{"formula": "(101) surface of α-cristobalite SiO₂ with 4.9 Q³ silanols/nm²", "case": "band of the bend of OH bonded to Hf (mixed with the Hf-O stretch of OH bonded to Hf; torsion of OH bonded to Si; one mode per cell) at the reacting site after the step Hf-O-H* + InMe3 → Hf-O-InMe2* + CH4 (earlier: HfCl4 binds at O-H and loses Cl as HCl, then H2O replaces the grafted group's Cl with OH, releasing HCl (three times)), lateral cell size 1.6 nm²", "xc": "GGA-PBEsol", "remark": "such values missed their lab check in r2SCAN+rVV10; noisy force constants; the product may have lower forms", "band position (harmonic approximation) [cm-1]": 520}
{"formula": "AlN", "case": "Hᵢ-Ca_Al, net magnetization 0 μB (q = 0), 1 μB (q = -1), metastable geometry for q = -1", "xc": "HSE", "remark": "one charge is never the lowest (negative U); such energies were too low in their lab check", "vertical absorption energy for exciting an electron from the defect at charge -1 to the conduction band [eV]": 3.60, "Eem for hole capture at q = -1 (vertical, if radiative) [eV]": 2.00}